Computed values

Calculations on A15 Zr3Au with r²SCAN yield a bare Drude plasma energy of 3.74 eV, a lowest-energy plasmon of 15.71 eV, a negative of the ratio of the real to the imaginary part of the permittivity at 633 nm of 0.64, a solar absorptance of an opaque sample of 33 %, a luminous transmittance of a 10 nm thick film of 20 % and an average imaginary part of the interband relative permittivity (800–2500 nm) of 50.
Calculations on BaAuSn4 in #63 with r²SCAN yield a bare Drude plasma energy of 4.39 eV, a smallest principal value of unscreened ħω_p of 2.57 eV, a lowest-energy plasmon of 11.67 eV, a negative of the ratio of the real to the imaginary part of the permittivity at 633 nm of 0.19, a solar absorptance of an opaque sample of 34 % and a luminous transmittance of a 10 nm thick film of 17 %.
Calculations on Co5Ni3 in #65 with r²SCAN yield a bare Drude plasma energy of 6.82 eV, a smallest principal value of unscreened ħω_p of 6.73 eV, a lowest-energy plasmon of 11.98 eV, a negative of the ratio of the real to the imaginary part of the permittivity at 633 nm of 0.46, a solar absorptance of an opaque sample of 29 % and a luminous transmittance of a 10 nm thick film of 20 %.
Calculations on Hf2BSe in #166 with r²SCAN yield a bare Drude plasma energy of 4.59 eV, a smallest principal value of unscreened ħω_p of 1.86 eV, a lowest-energy plasmon of 19.72 eV, an interband threshold energy Eib of 0.80 eV, a solar absorptance of an opaque sample of 55 % and a luminous transmittance of a 10 nm thick film of 41 %.